Computed values

formula & functional & result \\
\hline
a (10-11) grain boundary in Ru with O in hole 1 and O in hole 3 & PET-MAD (a learned potential) & segregation energy per defect -0.867 eV; boundary energy γ -1.71 J/m^2; excess volume 1.50 angstrom \\
Rh Σ27(115) GB with interstitial F at site 1 and Cl substituting for Rh at the expanded site & PET-MAD (a learned potential) & segregation energy per defect -2.04 eV; boundary energy γ -2.21 J/m^2; excess volume 1.57 angstrom \\
2-fold supercell of the Σ3(112) molybdenum grain boundary containing sulfur in interstice 1 and carbon in interstice 3 & PET-MAD (a learned potential) & segregation energy per defect -0.22 eV; boundary energy γ 0.295 J/m^2; excess volume 1.09 angstrom \\
Σ7(123) grain boundary in Mo with S for its roomy atom, in a 2-fold cell & PET-MAD (a learned potential) & segregation energy per defect -0.707 eV; excess volume 0.698 angstrom \\
Σ3(111) CSL boundary in Cu hosting oxygen in interstitial void no. 2 & r2SCAN & segregation energy per defect -0.0749 eV; boundary energy γ -0.187 J/m^2; excess volume 1.04 angstrom \\
a (10-12) grain boundary in Ru with C in hole 1 and C in hole 2 & PET-MAD (a learned potential) & segregation energy per defect -0.214 eV; boundary energy γ 0.339 J/m^2; excess volume 0.766 angstrom \\
Σ3(111) CSL boundary in W hosting hydrogen in interstitial void no. 1 & r2SCAN (VASP, on a learned potential's structure, coarse mesh) & segregation energy per defect -0.995 eV; boundary energy γ 1.77 J/m^2 \\
(100) twist grain boundary (Σ = 5) in molybdenum with a monovacancy on the small-volume site & PET-MAD (a learned potential) & segregation energy per defect -0.63 eV; boundary energy γ 2.75 J/m^2; excess volume 0.274 angstrom \\
Σ27(115) CSL boundary in copper with its spacious host-atom site left vacant & r2SCAN & segregation energy per defect -0.177 eV; boundary energy γ 1.77 J/m^2; excess volume 1.01 angstrom; specific resistance 0.4141 fΩ m² \\
Σ5(210) grain boundary in Rh with substitutional Cl at the loose site & r2SCAN & segregation energy per defect -2.13 eV; boundary energy γ -0.641 J/m^2; excess volume 1.69 angstrom; specific resistance 0.6647 fΩ m² \\
Cu Σ9(221) GB with two C interstitials (sites 1 and 3) and one substitutional C atom (large-volume site) & PET-MAD (a learned potential, grain ang: 16, relaxed ang: 12) & segregation energy per defect -0.815 eV; boundary energy γ -1.18 J/m^2; excess volume 1.19 angstrom \\
Σ13(320) grain boundary in Cu with C in hole 2 and C for its roomy atom and S for its tight atom, in a 2-fold cell & PET-MAD (a learned potential) & segregation energy per defect -0.477 eV; excess volume 0.887 angstrom \\
a Σ5(310) grain boundary in Cu with O in hole 1 and O in hole 2 and C in hole 3 & r2SCAN & segregation energy per defect -0.998 eV; boundary energy γ -1.41 J/m^2; excess volume 1.60 angstrom \\
Σ = 9 (221) CSL boundary in rhodium whose interstitial voids 1 and 2 are occupied by Cl and Si respectively & PET-MAD (a learned potential, grain ang: 16, relaxed ang: 12) & segregation energy per defect -1.32 eV; excess volume 1.42 angstrom \\
copper Σ5(210) boundary with an interstitial sulfur impurity at site #1 & PET-MAD (a learned potential) & segregation energy per defect -1.01 eV; excess volume 1.27 angstrom \\
4-fold supercell of the (10$\bar{1}$1) ruthenium grain boundary with boron occupying interstice 1 & PET-MAD (a learned potential) & segregation energy per defect -0.483 eV; excess volume 0.162 angstrom \\